K2RuO3(OH)2 (P2_12_12_1) by r2SCAN meta-GGA -> C11 56.1 GPa, C12 19.3 GPa, C13 26.9 GPa, C22 56.5 GPa, C23 16.7 GPa, C33 41.7 GPa
V5Ge3B (P6_3/mcm) by r2SCAN meta-GGA -> NN V–B separation 2.16 Å, shortest V–V bond length 2.45 Å, NN V–Ge separation 2.56 Å
Cs3Fe2Br8 (C2/m) by r2SCAN+U+rVV10 -> net magnetization 0.0 μ_B/atom
C13H15ClN4O3 (P1) by r2SCAN+rVV10 -> number of electrons in occupied 2p states per C atom 2.6, occupied C 2p band center relative to the valence band maximum -4.96 eV, number of electrons in occupied 1s states per H atom 0.7, occupied H 1s band center relative to the valence band maximum -5.03 eV, number of electrons in occupied 2p states per O atom 4.6, occupied O 2p band center relative to the valence band maximum -3.18 eV
Sr2Rh5B2 (R-3m) by r2SCAN meta-GGA -> electronic density of states at the Fermi level N(E_F) 0.62 per eV per atom
Sc2Pd4In3 (P-3m1) by r2SCAN meta-GGA -> hyperbolic window width 0.00 eV, average interband ε₂ between 800 and 2500 nm 28
Li3CaCrN3 (R-3) by r2SCAN shifted to the HSE06 gap -> calculated absorption onset energy minus bandgap 0.00 eV, E_onset (direct absorption, α = 10/μm) 1.94 eV, ideal solar conversion efficiency of a 0.5 micron thick PV cell without phonon-assisted absorption 19.6 %
PdAg4Au (C2/m) by r2SCAN meta-GGA -> orbital-resolved DOS at E_F for Pd 4d (eV⁻¹ per Pd atom) 0.22, orbital-resolved DOS at E_F for Ag 4d (eV⁻¹ per Ag atom) 0.042, orbital-resolved DOS at E_F for Au 5d (eV⁻¹ per Au atom) 0.065
CrCmO3 (Pnma) by r2SCAN+U -> number of electrons in occupied 2p states per O atom 4.9, occupied O 2p band center relative to the valence band maximum -3.35 eV
Ti8C4ON3 (R-3m) by r2SCAN meta-GGA -> real part of the dielectric constant at a wavelength of 633 nm 0.49, Im(ε) at 633 nm 6.1
ZrTi3C2 (P-3m1) by r2SCAN meta-GGA -> avg. Bader vol. (Zr) 18.1 Å³, avg. Bader vol. (Ti) 13.5 Å³, avg. Bader vol. (C) 13.9 Å³
LuAgOTe (P4/nmm) by r2SCAN meta-GGA -> m*_DOS (electrons) 0.21 mₑ, effective conduction band density of states (300 K) 2.4e+18 cm^-3, energy separation to the next conduction band 0.94 eV, m_h 0.48 mₑ, density-of-states mass m_d* for holes 2.7 mₑ, N_v at 300 K 1.1e+20 cm^-3
CsLuZnTe2Se (Cmcm) by r2SCAN+rVV10 -> average Bader charge of Cs 0.79 e, average Bader charge of Lu 1.85 e, average Bader charge of Zn 0.63 e, average Bader charge of Te -1.07 e, average Bader charge of Se -1.14 e
Sc6PtSn2 (P-62m) by r2SCAN meta-GGA -> bulk elastic modulus 79 GPa
CrTiF6 (C2/m) by r2SCAN+U -> NN Cr–F separation 1.91 Å, NN Ti–F separation 1.96 Å
Tl3Sc2InTe6 (C2/m) by r2SCAN+rVV10 -> electronic density of states at the Fermi level N(E_F) 0.16 per eV per atom
NaMnAs (P4/nmm) by r2SCAN + spin-orbit coupling -> magnetic anisotropy energy density 0.57 MJ/m³, MAE 0.22 meV per magnetic atom
ScCo2B2C (I4/mmm) by r2SCAN meta-GGA -> electronic density of states at the Fermi level N(E_F) 0.34 per eV per atom
Ta4ZnSi (P4/mcc) by r2SCAN meta-GGA -> L* value 78, a* value -2, CIE b* 2, C* (CIELAB color) 3
Ca2NiPd3Ga4 (P-4m2) by r2SCAN meta-GGA -> number of electrons in occupied 3d states per Ni atom 8.9, centre of gravity of the occupied Ni 3d states with respect to the Fermi energy -1.79 eV, number of electrons in occupied 4d states per Pd atom 9.3, centre of gravity of the occupied Pd 4d states with respect to the Fermi energy -3.64 eV, number of electrons in occupied 4s states per Ga atom 1.3, centre of gravity of the occupied Ga 4s states with respect to the Fermi energy -6.58 eV
Ag3BO3 (P63/mmc) by r2SCAN+rVV10 -> imaginary part of the dielectric constant due to interband transitions at 3 eV 2.7, imaginary part of the dielectric constant due to interband transitions at 5 eV 2.7
Na3Ag3ZnCl8 (R-3m) by r2SCAN meta-GGA -> NN Zn–Cl separation 2.49 Å, NN Ag–Cl separation 2.77 Å, NN Na–Cl separation 2.77 Å
SmRuSi (P4/nmm) by r2SCAN meta-GGA -> L* value 73, a* value -5, CIE b* -1, C* (CIELAB color) 5
C10H22Cl6Ga2Se2 (P-1) by r2SCAN+rVV10 -> ΔE(VB1–VB2) 0.01 eV
Sr2Cu4GeSb3 (P-4m2) by r2SCAN meta-GGA -> NN Cu–Sb separation 2.60 Å, NN Cu–Ge separation 2.61 Å, NN Sr–Sb separation 3.38 Å
Ba2BiI (R-3m) by r2SCAN+rVV10 shifted to the HSE06 gap -> n(0) 2.60, high-frequency dielectric constant 6.74, refractive index at 589 nm 3.01, long-wavelength birefringence 0.037, 589 nm birefringence 0.042, E_onset (direct absorption, α = 1/μm) 1.48 eV
Ra3CaU2O9 (P-3m1) by r2SCAN+U -> electron eff. mass (ab plane) 3.9 mₑ, m_e* along c 26 mₑ
YMnCl6 (C2) by r2SCAN+U+rVV10 -> manganese site moment 3.78 Bohr magnetons
SrAg2GaS4 (I-42m) by r2SCAN meta-GGA -> modulus of the sulfur nuclear quadrupole coupling e²Qq/h 17.7 MHz, maximum sulfur nuclear quadrupole resonance (NQR) frequency 8.87 MHz
K2CdSn (Cmcm) by r2SCAN meta-GGA -> m*_DOS (electrons) 0.83 mₑ, effective conduction band density of states (300 K) 1.9e+19 cm^-3, energy separation to the next conduction band 0.57 eV, m_h 0.77 mₑ, density-of-states mass m_d* for holes 0.86 mₑ, N_v at 300 K 2e+19 cm^-3
TiMn2B2 (I4/mmm) by r2SCAN meta-GGA -> largest sphere-integrated spin magnetic moment 2.05 Bohr magnetons
Ni5Zn (P-62m) by r2SCAN meta-GGA -> zinc site moment -0.03 Bohr magnetons